DFT results

In₂Te [Cmcm] was studied in r²SCAN (remark: without LO-TO splitting), where its highest-frequency Γ mode without LO–TO splitting equals 110 cm⁻¹. chalcopyrite copper indium telluride (+5.4% shear strain between [110] and [001]) was studied in revTPSS (remark: doubtful: the gap is so narrow that the bands may be crossed or inverted), where its calculated E_g (direct) equals 0.144 eV. Experimentally, unstrained CuInTe2 (I-42d) has a band gap of 0.96 eV (approximate). Ag₂InF₅ [Immm] was studied in r2SCAN+D3(BJ)-ATM (remark: doubtful), where its hole effective mass (harmonic mean over directions) equals 4.245 m0. Within GGA-PBEsol, ScPtAg [I4mm] is found to have a lowest ω_opt(Γ) (< 0 if imaginary) of 112.3 cm⁻¹. Within GGA-PBEsol, Mg₃Zn₄Se₇ [R3m] is found to have a hole effective mass (harmonic mean over directions) of 0.357 m0, a G_Hill of 20.67 GPa, a VRH-averaged elastic modulus E of 55.26 GPa, a stiffness matrix element C11 of 90.45 GPa and a stiffness matrix element C12 of 41.01 GPa. Within HSE, MgLaSn₂ [P4/mmm] is found to have a lowest ω_opt(Γ) (< 0 if imaginary) of 64.79 cm⁻¹. In₃Ga₂N₅ [R3m] was studied in GGA-PBEsol (remark: without LO-TO splitting), where its highest-frequency Γ mode without LO–TO splitting equals 674 cm⁻¹. TiVGe [Pmmn] was studied in PET-OMAD-S (machine-learned potential) (remark: doubtful: it relaxed to a cell whose proportions differ from the given one's by over 8%), where its G_Hill equals 58.57 GPa, its VRH-averaged elastic modulus E equals 155.5 GPa, its Poisson's ratio (Voigt–Reuss–Hill average) equals 0.327, its polycrystalline longitudinal sound velocity equals 5.930 km s⁻¹, its S-wave velocity of the polycrystalline material equals 3.006 km s⁻¹ and its Debye temperature from elastic constants equals 410.1 K. Within HSE06+D3, LaH₂I [P3̄m1] is found to have a unit cell dimension a of 4.087 Å, a unit cell dimension c of 11.52 Å, a density ρ of 5.338 g cm⁻³, an average nearest-neighbour interatomic distance of 2.593 Å, a minimum first-shell coordination distance d_min of La of 2.367 Å and a distance from La to its farthest first-shell neighbor of 2.563 Å. In₂AlP₂As [P3̄m1] was studied in GGA-PBEsol, where its lowest ω_opt(Γ) (< 0 if imaginary) equals 83.82 cm⁻¹. MgCd₂C₃N₆ [C2/m] was studied in r²SCAN, where its density ρ equals 4.110 g cm⁻³, its average nearest-neighbour interatomic distance equals 1.501 Å, its unit cell dimension a equals 5.983 Å, its unit-cell edge length b equals 10.36 Å, its unit cell dimension c equals 5.202 Å and its angle β between the conventional lattice vectors a and c equals 112.3 degrees. Within HSE, NiPtCu₂ [C2/m] is found to have a magnetic moment per atom of 0.28 μB/atom. Within TASK, InGaPAs [Pmm2] (-3.6% uniaxial strain along [001]) is found to have a calculated energy band gap of 1.43 eV. Within rVV10, RhAg [Pm3̄m] (remark: without LO-TO splitting) is found to have a highest-frequency Γ mode without LO–TO splitting of 191 cm⁻¹. Within GGA-PBEsol, AgErS₂ [R3̄m] (on the lattice of KErS2) is found to have an average nearest-neighbour interatomic distance of 2.860 Å and a ⟨d_NN⟩ (Ag site, 6-fold coordination) of 3.058 Å. Within r²SCAN, NaInSe₂ [C2] is found to have a formation enthalpy of -0.98 eV/atom.